Computed values

Formula  Space group  Case  Method  Curie temperature from HSE06 energy mapping [K]
CrV2O3F3  Pmn21  couplings: orders-hse06, transition: Curie, tesla: 5  HSE06 fit to orders, Monte Carlo  136
CrTeI  I41md  transition: Curie  HSE06 fit to orders, Monte Carlo  242
cubic Co<sub>5</sub>O<sub>4</sub>(AsO<sub>4</sub>)  No. 216  transition: Curie  HSE06 fit to orders, Monte Carlo  359
cubic KCuNiF<sub>6</sub>  No. 216  transition: Curie  HSE06 fit to orders, Monte Carlo  623
Cr2UO6  P42/mnm  couplings: orders-hse06, transition: Curie, tesla: 5  HSE06 fit to orders, Monte Carlo  27